Computed values

| Crystal | Space group | Case | Theory | Remark | Surface energy σ [J m⁻²] |
|---|---|---|---|---|---|
| monoclinic GaCuBa | No. 12 | (1 3 0) face | r²SCAN | perhaps lowered by a distortion | 0.6 |